compound; space group; case; functional; computed smallest direct gap [eV]
tetragonal Sc2MoO6; P42/mnm; (001)-oriented surface, film thickness 4.6 Å; DFT-HSE06; 3.404
orthorhombic SrY2Te4; Cmcm; (110)-oriented surface, film thickness 8.3 Å; DFT-HSE06; 2.531
tetragonal AgBiOSe; P4/nmm; -; DFT-HSE06; 1.320
orthorhombic ordered Cd0.8Zn0.2S; Imm2; (100)-oriented surface, film thickness 4.0 Å; SG4; 2.299